orthorhombic Au2Ag (space group Immm, orthorhombic) was studied in r2SCAN, where its computed band gap equals 0.00 eV. Within HSE06 with spin-orbit coupling, tetragonal Al2CuAgTe4 (space group I-4, tetragonal) is found to have a computed band gap of 1.86 eV. hexagonal ZrGa2Se4 (space group P-6m2, hexagonal) was studied in HSE06, where its computed band gap equals 0.00 eV. Within r2SCAN, cubic ReAg3O4Se (space group P213, cubic) is found to have a computed band gap of 1.24 eV.